Computed values

formula  case  theory  remark  result
bare TiN(100)  surface N atom (bonded to 5 Ti, and to Hf of the adsorbate; 0.2 Å above the adsorbate-free surface's top heavy atom) beside the adsorbed product of the step Hf(NEtMe)4 → Hf(NEtMe)3* + NEtMe*, coverage 0.86 per nm²  r2SCAN ΔSCF on r2SCAN+rVV10 geometries  its lab check passed, but had no case like this; the product may have lower forms  initial-state term of ΔEB(N 1s) relative to the substrate line 0.21 eV
free-standing ZrO2 slab (parent phase: cubic Fm-3m, orientation: (111), cation layers: 4)  bare, held to its symmetry  HSE06 on r2SCAN+rVV10 geometries  not checked against measurements  E(parent bulk) − E(monoclinic P21/c bulk) 169.9 meV per cation
Sr3Ti2O7 member of the Ruddlesden-Popper homologous series  (001) film clamped to the lattice of SrMoO3, space group Cmc21  PBEsol  not checked against measurements; functionals give different space groups  strain energy with respect to the stress-free structure 71.3 meV per formula unit; in-plane stress (σxx + σyy)/2 (tensile positive) 3.8 GPa; in-plane biaxial strain (tensile positive) 1.67 %
GaEt3 adsorbed on bare monoclinic HfO2(-111)  coverage 0.76 per nm², intact  rev-vdW-DF2//r2SCAN+rVV10  not checked against measurements  E_ads (negative for stable adsorption) -1.46 eV
amorphous Si3N4 with 4.3 NH2 and 4.3 NH per nm²  reaction benzaldehyde → C7H6O* (in which the surface's Si-N bond parts), 1.16 nm² cell, gas at 10 Pa  transition-state theory on rev-vdW-DF2//r2SCAN+rVV10  this method missed its lab check on sticking probabilities; its edge-sharing tetrahedra may be unusually reactive; one patch of a glass that a learned potential made; the slab has a lower form  Arrhenius activation energy of the surface reaction starting from the adsorbed state at 250 °C 1.11 eV; log10 of the forward rate constant from the adsorbed state (s⁻¹) at 250 °C 0.3; log10 of the rate constant of the reverse reaction in s⁻¹ at 250 °C -1.3; log10 of the site-normalised forward rate (s⁻¹) at 250 °C, reverse step neglected -6.6
fragmentation of an isolated NH2OH molecule into NH2⁻ and OH upon electron attachment  parent molecule: hydroxylamine  PBE0-D3(BJ)//ωB97X-D3(BJ)  not checked against measurements  0 K thermochemical threshold energy 2.05 eV
amorphous mixed oxide of indium, gallium and zinc in the atomic proportions 2:2:1  Ga atom (neighbours O at 1.80, 1.83, 1.85 and 1.90 Å; nearest metal Ga at 3.00 Å), defect-free, quenched sample 4  r²SCAN  not checked against measurements; a learned potential made the glass  initial-state Ga 1s core-level binding energy shift relative to the Ga average in the defect-free film -0.09 eV
N occupying the oxygen site in a-In2O3  at an O site originally bonded to In at 2.06 Å, In at 2.13 Å, In at 2.21 Å, In at 2.44 Å  HSE06  a learned potential made the glass; not checked against measurements, and a related check on crystals missed; one site in one model  (+1/−1) defect level above the top of the valence band 1.54 eV
a-HfO2-coated a-InGaZn4O7  O atom (bonded to 1 H at 0.97 Å, 1 Zn at 1.99 Å and 2 Hf at 2.23 to 2.75 Å; bonded to the added H; 0.1 Å into the amorphous InGaZn4O7 from the interface) at an O vacancy with added 2 H (charge +2; 0.1 Å into the amorphous InGaZn4O7 from the interface) in a stack  HSE06 ΔSCF  atoms' shifts narrowly missed their lab check; one small model of the interface; includes a wider rearrangement of the stack  EB(O 1s, with defect) − EB(O 1s, same atom without defect) 2.30 eV
silyl-transfer reaction WOF4 + SiH4 → WO(SiH3)F3 + HF in the gas phase  -  transition-state theory with Eckart tunneling on PW6B95-D3(BJ)//ωB97X-D3(BJ) (ωB97X-V for some structures)  not checked against measurements  log10 of the high-pressure-limit rate constant (cm³ molecule⁻¹ s⁻¹) at 100 °C -38.9; log10 of the high-pressure-limit rate constant (cm³ molecule⁻¹ s⁻¹) at 200 °C -33.4; log10 of the high-pressure-limit rate constant (cm³ molecule⁻¹ s⁻¹) at 300 °C -29.7; log10 of the high-pressure-limit rate constant (cm³ molecule⁻¹ s⁻¹) at 400 °C -27.0
gas-phase dissociation AlMe2I → AlMe2 + I  -  CCSD(T)//ωB97X-D3(BJ)  not checked against measurements  BDE at 0 K 3.74 eV
the reaction SiCl3CH3* → SiCl2CH3* + Cl* on Ni/Si-terminated NiSi(111)  -  harmonic transition-state theory on RPBE//rev-vdW-DF2  -  300 °C reverse rate constant per site at unit coverages, log10(k/s⁻¹) -5.4; log10 of the probability of reaction per surface impingement from the gas at 300 °C -14.3
CH2N on the Si-terminated (110) surface of Mo3Si  -  RPBE//rev-vdW-DF2  the same calculation in rev-vdW-DF2 missed its lab check  E_form (ref. CH4(g), NH3(g), H2(g)) 1.77 eV
amorphous In-Zn-O with In:Zn = 1:5  Zn atom (with a share of the trapped electrons; neighbours O at 1.95 and 2.00 Å; nearest metal Zn at 2.42 Å; 1.94 Å from the defect) at an O vacancy holding one H (charge -1; as H on metal; the missing O was bonded to 4 Zn; nearest metals Zn at 1.8 Å, Zn at 1.9 Å, Zn at 2.2 Å, Zn at 2.8 Å and Zn at 3.4 Å)  LAK ΔSCF on r2SCAN geometries  not checked against measurements; a learned potential made the glass; it may ionize in a larger cell; metals trap two of the electrons, and in HSE06 such forms are almost never as stable as charge +1; without the cell's charged background, about 0.2 eV higher per unit of positive charge  Zn 2p core-level binding energy shift relative to the Zn average in the defect-free film 0.54 eV
SiH2F2 adsorbed on W(110)  -  rev-vdW-DF2  -  adsorption-induced change in zero-point energy -0.03 eV; q_ads (Bader) -0.70 e; Δφ on adsorption at 1.14 nm² per adsorbate 0.42 eV; highest unscaled harmonic adsorbate frequency ω_max 1641 cm-1
wurtzite zinc oxide  point defect Pt_Zn, charge +2, spin 1, about C3v symmetry, nucleus: O with 4 Zn at 1.94 to 1.98 Å, 4.97 Å from the atom with the most spin, mean of 6 alike  HSE06  the ground state is unsure  ¹⁷O A_iso -1.46 MHz; uniaxial hyperfine constant b of the oxygen-17 nucleus (A∥ = a + 2b) -0.82 MHz; CQ(¹⁷O) -0.38 MHz; EFG asymmetry (Vxx − Vyy)/Vzz 0.27; site spin magnetisation (Voronoi-cell integration) 0.009 electrons; p-orbital spin population in the atom's PAW sphere 0.008 electrons